DFT results

| Compound | Symmetry | System | Method | Result |
|---|---|---|---|---|
| Ge4RuP4 | P1 | -1.5% uniaxial strain along [100] | r2SCAN | directional harmonic mean hole mass ⟨1/mh*⟩⁻¹ 1.077 m₀; E_strained − E_unstrained 2.080 meV per atom; uniaxial stress σ (positive in tension) -2.327 GPa |
| CsO2Cl | #63 | (100)-plane biaxial strain: -1.5% | mTASK | directional harmonic mean hole mass ⟨1/mh*⟩⁻¹ 2.910 m₀ |